DFT results

DFT (r2SCAN) gives Fe2AuO (Ima2, no. 46) a sizes of spin moments (with spin-orbit coupling, Fe) of 3.15 μB, a sizes of spin moments (with spin-orbit coupling, O) of 0.21 μB and a net spin moment (with spin-orbit coupling) of 6.93 μB per formula unit. DFT (r2SCAN) gives YFe8Al4 (I4/mmm, no. 139) a net magnetic moment of 1.46 μB per atom.